Relaxed structures from a DFT study of interstitial Ni at the Ga core of the perfect 60° dislocation in GaAs (F-43m)

They can include metastable forms and reference structures, such as a clean host or a free molecule. Learned potentials proposed many of the starting structures, and made any amorphous part.

The defect in the dipole's cell (As288Ga288Ni), relaxed in r2SCAN:
577
Lattice="18.9511 -19.7375 -0.8986 22.6495 19.7375 0.508 0 0 16.0337" pbc="T T T"
As 24.847 -0.411 -0.189
Ga 27.067 0.55 -0.2
As 23.023 -3.697 0.025
Ga 18.335 -2.877 0.005
Ga 25.329 -2.853 0.037
As 16.1 -3.752 0.089
As 20.653 -16.856 0.205
Ga 23.032 -16.022 0.204
As 23.194 -13.554 0.236
As 25.61 -10.269 0.236
Ga 20.932 -9.446 0.225
As 20.879 -6.985 0.168
As 27.961 -6.91 0.219
Ga 16.269 -6.192 0.224
Ga 23.186 -6.163 0.151
As 30.338 -3.409 0.227
Ga 16.14 -16.031 0.255
As 16.283 -13.577 0.319
Ga 25.557 -12.761 0.255
Ga 18.586 -12.736 0.262
As 18.628 -10.28 0.266
Ga 27.956 -9.432 0.28
Ga 30.3 -5.972 0.292
Ga 14.073 -9.477 0.381
As 14.014 -7.056 0.388
Ga 11.646 -3.018 0.416
As 11.138 -0.644 0.388
As 11.789 -10.284 0.504
Ga 32.892 -2.74 0.489
Ga 9.476 -6.369 0.617
As 7.164 -7.048 0.719
As 9.473 -3.987 0.743
As 40.44 -0.432 0.656
As 33.569 -0.337 0.687
Ga 35.958 0.441 0.67
As 36.484 2.869 0.818
Ga 5.174 -2.855 0.873
Ga 1.21 0.445 1.042
Ga 32.142 3.981 0.974
As 32.137 6.367 1.047
Ga 34.45 7.048 0.95
As 5.714 -0.439 1.071
Ga 8.139 0.331 1.067
As 8.825 2.745 1.139
As 29.914 3.117 1.11
Ga 27.555 7.096 1.215
As 27.519 9.512 1.242
Ga 29.816 10.283 1.154
Ga 11.357 3.453 1.269
As 11.316 6.006 1.255
As 25.298 6.228 1.339
Ga 13.65 6.928 1.333
As 13.657 9.45 1.283
Ga 22.971 10.289 1.347
Ga 25.333 13.591 1.335
Ga 25.415 3.794 1.388
As 18.401 6.157 1.411
Ga 20.706 6.989 1.403
As 20.668 9.449 1.376
Ga 16.002 10.276 1.352
As 23.028 12.744 1.377
As 16.065 12.764 1.357
Ga 18.426 13.561 1.396
As 25.507 16.043 1.415
As 16.247 2.837 1.468
As 23.194 2.877 1.503
Ga 18.547 3.692 1.496
As 18.628 16.024 1.455
Ga 21.003 16.869 1.461
As 14.443 -0.543 1.55
Ga 16.669 0.389 1.676
Ga 23.574 0.436 1.724
As 21.334 -0.441 1.756
As 28.322 -0.29 1.904
As 19.518 -3.715 2.032
Ga 21.793 -2.881 1.997
As 26.621 -3.636 2.082
Ga 14.932 -2.928 2.075
Ga 19.546 -16.019 2.217
Ga 22.045 -12.729 2.24
As 22.098 -10.263 2.231
Ga 24.428 -9.446 2.23
As 17.421 -7.011 2.229
As 24.395 -6.968 2.171
Ga 19.699 -6.17 2.164
Ga 26.723 -6.123 2.2
Ga 28.965 -2.727 2.179
As 17.21 -16.878 2.251
As 19.715 -13.56 2.259
Ga 15.189 -12.724 2.338
As 29.12 -10.313 2.301
Ga 17.486 -9.457 2.275
As 31.478 -6.88 2.32
Ga 30.314 1.01 2.274
As 15.203 -10.292 2.37
Ga 12.872 -6.265 2.41
As 12.75 -3.853 2.399
Ga 10.64 -9.521 2.531
Ga 33.857 -6.117 2.458
As 34.023 -3.633 2.506
As 10.615 -7.123 2.594
Ga 36.461 -2.858 2.566
Ga 6.076 -6.208 2.748
As 36.992 -0.43 2.677
Ga 39.37 0.425 2.671
Ga 32.643 0.701 2.706
Ga 8.463 -3.095 2.79
Ga 35.494 3.798 2.841
As 6.161 -3.776 2.851
As 33.216 3.067 2.915
As 35.548 6.217 2.931
As 2.279 -0.413 3.041
As 9.051 -0.728 3.094
Ga 4.656 0.438 3.073
As 5.21 2.866 3.105
Ga 7.657 3.623 3.138
Ga 28.76 3.944 3.094
Ga 30.989 7.117 3.072
As 30.967 9.518 3.136
As 7.763 6.115 3.164
As 28.699 6.347 3.206
Ga 10.141 6.894 3.239
As 12.666 2.707 3.312
As 24.109 9.467 3.345
Ga 12.488 10.325 3.267
Ga 26.394 10.307 3.271
As 26.427 12.743 3.323
Ga 13.145 0.236 3.432
As 26.563 2.983 3.397
Ga 14.984 3.639 3.429
As 14.876 6.126 3.36
As 21.876 6.167 3.414
Ga 17.203 6.971 3.402
Ga 24.152 7.021 3.36
As 17.179 9.448 3.365
Ga 19.508 10.268 3.381
As 19.573 12.734 3.397
Ga 21.902 13.57 3.391
Ga 24.438 16.893 3.435
As 19.755 2.862 3.527
Ga 22.025 3.712 3.496
As 22.102 16.027 3.456
As 17.89 -0.446 3.73
Ga 20.147 0.416 3.728
Ga 26.799 0.534 3.694
As 24.69 -0.48 3.805
As 23.011 -3.716 4.036
Ga 18.333 -2.88 4.014
Ga 25.327 -2.902 4.049
As 16.098 -3.757 4.098
As 20.653 -16.856 4.214
Ga 23.032 -16.022 4.213
As 23.194 -13.555 4.244
As 25.61 -10.271 4.244
Ga 20.928 -9.454 4.233
As 20.871 -6.994 4.176
As 27.961 -6.915 4.228
Ga 16.265 -6.198 4.233
Ga 23.177 -6.178 4.16
As 30.354 -3.431 4.229
Ni 28.969 1.093 4.23
Ga 16.132 -16.033 4.269
As 16.28 -13.579 4.328
Ga 25.557 -12.763 4.262
Ga 18.584 -12.74 4.271
As 18.624 -10.285 4.274
Ga 27.956 -9.435 4.287
Ga 30.305 -5.989 4.297
Ga 14.063 -9.49 4.39
As 14.009 -7.066 4.396
Ga 11.646 -3.02 4.424
As 11.138 -0.646 4.396
As 11.777 -10.306 4.511
Ga 32.897 -2.729 4.508
Ga 9.475 -6.371 4.625
As 7.163 -7.052 4.728
As 40.441 -0.433 4.666
As 33.53 -0.309 4.715
Ga 35.937 0.445 4.693
As 9.472 -3.989 4.751
As 36.47 2.87 4.834
Ga 5.173 -2.856 4.881
Ga 32.153 3.908 4.933
As 32.112 6.309 5.042
Ga 34.427 7.022 4.955
As 5.714 -0.439 5.079
Ga 8.139 0.331 5.076
Ga 1.209 0.445 5.051
As 8.825 2.745 5.148
As 29.895 3.047 5.071
Ga 27.558 7.078 5.242
Ga 29.814 10.279 5.163
Ga 11.357 3.452 5.278
As 11.315 6.005 5.264
Ga 13.65 6.927 5.341
As 13.657 9.449 5.291
As 27.521 9.497 5.262
Ga 25.333 13.59 5.344
Ga 25.426 3.761 5.421
As 18.401 6.156 5.42
As 25.304 6.203 5.362
Ga 20.706 6.988 5.414
As 20.667 9.449 5.385
Ga 16.002 10.275 5.361
Ga 22.971 10.288 5.358
As 23.028 12.744 5.386
As 16.066 12.763 5.366
Ga 18.426 13.561 5.405
As 25.506 16.042 5.424
As 16.247 2.836 5.478
As 23.196 2.869 5.52
Ga 18.547 3.69 5.508
As 18.628 16.024 5.464
Ga 21.002 16.869 5.47
As 14.442 -0.545 5.559
Ga 16.668 0.387 5.686
As 21.338 -0.442 5.783
Ga 23.582 0.435 5.797
As 28.19 -0.44 5.888
As 19.516 -3.718 6.041
Ga 21.791 -2.883 6.01
As 26.611 -3.67 6.1
Ga 14.931 -2.931 6.084
Ga 19.545 -16.02 6.226
Ga 22.042 -12.733 6.249
As 22.093 -10.269 6.24
Ga 24.423 -9.456 6.239
As 17.419 -7.015 6.237
As 24.386 -6.982 6.18
Ga 19.696 -6.172 6.173
Ga 26.713 -6.147 6.211
Ga 28.977 -2.808 6.179
Ga 30.301 0.705 6.171
As 17.209 -16.88 6.26
As 19.713 -13.562 6.268
Ga 15.18 -12.73 6.345
As 29.119 -10.315 6.31
Ga 17.483 -9.46 6.283
As 31.479 -6.884 6.332
As 15.198 -10.297 6.379
Ga 12.868 -6.271 6.418
As 12.749 -3.857 6.407
Ga 10.635 -9.532 6.538
Ga 33.857 -6.12 6.466
As 34.025 -3.635 6.516
As 10.612 -7.132 6.6
Ga 36.462 -2.858 6.575
As 36.991 -0.43 6.687
Ga 39.369 0.425 6.679
Ga 6.076 -6.209 6.757
Ga 8.463 -3.096 6.798
Ga 32.641 0.739 6.777
As 6.161 -3.777 6.859
Ga 35.462 3.789 6.855
As 35.537 6.21 6.939
As 2.28 -0.413 7.05
As 33.159 3.099 6.958
As 9.051 -0.729 7.102
Ga 4.656 0.438 7.082
As 5.21 2.866 7.113
Ga 7.657 3.622 7.146
Ga 28.758 3.834 7.136
Ga 30.993 7.091 7.073
As 30.962 9.496 7.138
As 7.762 6.115 7.173
As 28.724 6.258 7.203
Ga 10.14 6.893 7.247
As 12.666 2.706 7.321
Ga 12.488 10.322 7.276
Ga 26.394 10.308 7.281
As 26.426 12.743 7.332
Ga 13.145 0.235 7.442
As 26.579 2.899 7.426
Ga 14.984 3.639 7.438
As 14.876 6.126 7.369
As 21.877 6.165 7.424
Ga 17.203 6.97 7.411
Ga 24.154 7.016 7.371
As 17.178 9.447 7.374
As 24.11 9.463 7.354
Ga 19.507 10.268 7.389
As 19.573 12.733 7.406
Ga 21.901 13.57 7.4
Ga 24.437 16.892 7.444
As 19.758 2.861 7.538
Ga 22.029 3.71 7.512
As 22.101 16.027 7.464
As 17.887 -0.446 7.742
Ga 20.141 0.413 7.744
As 24.801 -0.435 7.829
Ga 27.021 0.494 7.814
As 23.012 -3.711 8.043
Ga 18.333 -2.88 8.024
As 16.098 -3.755 8.106
Ga 25.317 -2.873 8.052
As 20.653 -16.857 8.222
Ga 23.032 -16.023 8.221
Ga 20.927 -9.453 8.241
As 20.872 -6.992 8.185
As 27.96 -6.922 8.239
Ga 16.266 -6.195 8.241
Ga 23.178 -6.174 8.168
As 30.35 -3.447 8.248
Ga 16.126 -16.033 8.274
As 16.276 -13.58 8.336
As 23.193 -13.556 8.253
Ga 25.556 -12.764 8.272
Ga 18.581 -12.74 8.278
As 18.623 -10.285 8.282
As 25.609 -10.274 8.254
Ga 27.955 -9.44 8.297
Ga 30.305 -5.999 8.313
Ga 14.068 -9.482 8.398
As 14.011 -7.061 8.405
Ga 11.646 -3.022 8.432
As 11.138 -0.648 8.404
As 11.784 -10.292 8.52
Ga 32.892 -2.74 8.516
Ga 9.475 -6.375 8.632
As 7.163 -7.059 8.733
As 40.441 -0.433 8.674
As 33.532 -0.321 8.746
Ga 35.938 0.443 8.705
As 9.472 -3.992 8.758
As 36.463 2.87 8.84
Ga 5.174 -2.856 8.889
Ga 32.128 3.968 9.008
Ga 34.444 7.04 8.967
As 5.715 -0.439 9.087
Ga 8.139 0.331 9.083
Ga 1.21 0.445 9.059
As 29.898 3.094 9.144
As 32.129 6.355 9.062
As 8.825 2.745 9.156
Ga 27.57 7.05 9.229
Ga 29.816 10.269 9.166
Ga 11.356 3.453 9.286
As 11.315 6.005 9.272
Ga 13.649 6.927 9.35
As 13.656 9.449 9.301
As 27.527 9.476 9.257
Ga 25.441 3.742 9.43
As 18.401 6.156 9.429
As 25.312 6.187 9.364
Ga 20.706 6.987 9.423
As 20.667 9.448 9.393
Ga 16.001 10.275 9.369
Ga 22.971 10.287 9.365
As 23.028 12.743 9.393
As 16.065 12.763 9.374
Ga 18.426 13.561 9.413
Ga 25.333 13.591 9.351
As 25.507 16.043 9.432
As 16.248 2.838 9.487
As 23.205 2.862 9.529
Ga 18.549 3.69 9.517
As 18.628 16.024 9.473
Ga 21.003 16.869 9.478
As 14.442 -0.543 9.569
Ga 16.669 0.389 9.698
As 21.351 -0.44 9.789
Ga 23.603 0.422 9.784
As 28.268 -0.355 9.859
As 19.518 -3.716 10.05
Ga 21.792 -2.88 10.017
As 26.605 -3.654 10.1
Ga 14.932 -2.929 10.093
Ga 30.275 0.9 10.093
Ga 19.544 -16.019 10.233
As 22.094 -10.266 10.248
Ga 24.425 -9.451 10.247
As 17.42 -7.013 10.246
As 24.389 -6.975 10.188
Ga 19.698 -6.17 10.181
Ga 26.717 -6.134 10.216
Ga 28.951 -2.768 10.173
As 17.207 -16.879 10.265
As 19.713 -13.561 10.275
Ga 22.043 -12.731 10.257
As 29.12 -10.316 10.32
Ga 17.484 -9.459 10.292
As 31.479 -6.887 10.345
Ga 15.184 -12.728 10.356
As 15.2 -10.294 10.387
Ga 12.871 -6.266 10.427
As 12.75 -3.854 10.416
Ga 10.64 -9.523 10.548
Ga 33.857 -6.12 10.475
As 34.024 -3.636 10.527
As 10.614 -7.125 10.61
Ga 36.462 -2.86 10.584
As 36.992 -0.431 10.697
Ga 39.37 0.425 10.687
Ga 6.076 -6.211 10.761
Ga 8.463 -3.097 10.805
Ga 32.586 0.728 10.784
As 6.161 -3.779 10.866
Ga 35.468 3.79 10.866
As 33.176 3.086 10.974
As 35.542 6.212 10.95
As 9.05 -0.729 11.11
As 2.283 -0.412 11.056
Ga 4.659 0.438 11.089
As 5.212 2.866 11.121
Ga 30.996 7.113 11.093
Ga 7.657 3.622 11.155
Ga 28.759 3.898 11.168
As 7.762 6.115 11.182
As 28.718 6.306 11.228
As 30.965 9.514 11.152
As 12.665 2.707 11.329
Ga 10.14 6.893 11.257
Ga 12.489 10.321 11.287
Ga 26.398 10.299 11.278
As 26.428 12.737 11.334
Ga 13.142 0.236 11.449
As 26.594 2.915 11.444
Ga 14.982 3.64 11.446
As 14.875 6.127 11.378
As 21.881 6.165 11.43
Ga 17.201 6.97 11.418
Ga 24.16 7.012 11.372
As 17.178 9.447 11.381
As 24.112 9.46 11.358
Ga 19.506 10.268 11.396
As 19.573 12.733 11.413
Ga 21.901 13.571 11.406
As 19.762 2.862 11.546
Ga 22.036 3.709 11.516
As 22.103 16.027 11.471
Ga 24.438 16.894 11.45
As 17.896 -0.443 11.75
As 24.821 -0.427 11.829
Ga 20.154 0.416 11.751
Ga 27.043 0.503 11.807
Ga 18.336 -2.877 12.032
As 16.101 -3.752 12.115
As 23.016 -3.704 12.051
Ga 25.322 -2.865 12.061
As 20.655 -16.856 12.228
Ga 23.033 -16.022 12.229
Ga 20.93 -9.449 12.25
As 20.875 -6.988 12.193
As 27.96 -6.913 12.246
Ga 23.182 -6.168 12.176
As 30.339 -3.424 12.245
Ga 16.132 -16.032 12.283
As 16.28 -13.578 12.345
As 23.194 -13.555 12.261
Ga 25.557 -12.762 12.28
Ga 18.584 -12.738 12.287
As 18.626 -10.282 12.291
As 25.609 -10.27 12.262
Ga 27.955 -9.434 12.305
Ga 16.269 -6.193 12.25
Ga 30.302 -5.983 12.316
Ga 14.071 -9.48 12.407
As 14.013 -7.058 12.413
Ga 11.646 -3.019 12.441
As 11.136 -0.645 12.412
As 11.787 -10.289 12.529
Ga 32.887 -2.732 12.522
Ga 9.476 -6.37 12.641
As 7.163 -7.049 12.743
As 40.448 -0.434 12.678
As 33.522 -0.313 12.745
Ga 35.932 0.447 12.708
As 9.472 -3.988 12.767
As 36.47 2.871 12.849
Ga 5.174 -2.856 12.896
Ga 32.141 3.966 13.012
Ga 34.446 7.043 12.977
As 5.715 -0.44 13.095
Ga 8.139 0.331 13.092
Ga 1.214 0.445 13.066
As 29.907 3.097 13.148
As 32.133 6.356 13.072
As 8.825 2.745 13.165
Ga 27.562 7.08 13.249
Ga 29.816 10.282 13.179
Ga 11.356 3.453 13.295
As 11.315 6.005 13.282
As 13.657 9.449 13.312
As 27.523 9.499 13.27
Ga 25.443 3.755 13.436
As 18.4 6.158 13.435
As 25.311 6.199 13.373
Ga 13.649 6.927 13.359
Ga 20.705 6.989 13.426
As 20.667 9.45 13.399
Ga 16.002 10.273 13.377
Ga 22.971 10.291 13.367
As 23.028 12.746 13.398
As 16.067 12.76 13.382
Ga 18.427 13.559 13.421
Ga 25.334 13.591 13.354
As 25.507 16.042 13.438
As 16.246 2.838 13.493
As 23.209 2.868 13.537
Ga 18.546 3.692 13.52
As 18.631 16.022 13.48
Ga 21.005 16.868 13.486
As 14.44 -0.543 13.574
Ga 16.666 0.39 13.7
As 21.369 -0.433 13.796
Ga 23.627 0.431 13.789
As 28.272 -0.339 13.876
Ga 21.797 -2.874 14.025
As 19.522 -3.711 14.058
As 26.609 -3.645 14.11
Ga 14.932 -2.927 14.1
Ga 30.285 0.908 14.124
Ga 19.549 -16.018 14.24
As 24.392 -6.97 14.196
Ga 19.701 -6.166 14.189
Ga 26.718 -6.127 14.225
Ga 28.954 -2.754 14.184
As 17.216 -16.879 14.272
As 19.716 -13.559 14.284
Ga 22.045 -12.729 14.266
As 22.097 -10.263 14.256
As 29.119 -10.312 14.328
Ga 17.487 -9.456 14.3
Ga 24.426 -9.447 14.256
As 17.424 -7.01 14.254
Ga 15.187 -12.725 14.364
As 15.204 -10.291 14.396
As 31.476 -6.875 14.351
Ga 12.872 -6.263 14.435
As 12.75 -3.851 14.424
Ga 33.857 -6.121 14.48
As 34.025 -3.64 14.527
Ga 10.642 -9.519 14.557
As 10.616 -7.121 14.618
Ga 36.463 -2.86 14.589
As 37.005 -0.433 14.69
Ga 39.378 0.425 14.689
Ga 6.076 -6.206 14.773
Ga 8.463 -3.094 14.814
Ga 32.598 0.731 14.794
As 6.161 -3.775 14.876
Ga 35.475 3.794 14.873
As 33.186 3.09 14.982
As 35.546 6.215 14.959
As 9.051 -0.727 15.119
As 2.281 -0.413 15.066
Ga 4.657 0.438 15.098
As 5.21 2.866 15.13
Ga 31 7.121 15.1
Ga 7.657 3.623 15.163
Ga 28.777 3.915 15.168
As 7.762 6.116 15.19
As 28.72 6.322 15.234
As 30.968 9.521 15.16
As 12.666 2.707 15.337
Ga 10.14 6.895 15.265
Ga 12.487 10.328 15.294
Ga 26.391 10.317 15.288
As 26.426 12.75 15.344
As 14.877 6.126 15.386
As 21.874 6.169 15.435
Ga 17.203 6.971 15.427
Ga 24.148 7.029 15.372
As 17.179 9.448 15.39
As 24.108 9.473 15.363
Ga 19.508 10.268 15.405
As 19.574 12.733 15.422
Ga 21.903 13.569 15.415
Ga 13.145 0.237 15.458
As 19.754 2.864 15.549
As 26.601 2.948 15.452
Ga 14.984 3.64 15.454
Ga 22.025 3.714 15.515
As 22.103 16.027 15.481
Ga 24.439 16.891 15.459
Ga 20.141 0.417 15.744
As 17.887 -0.444 15.751
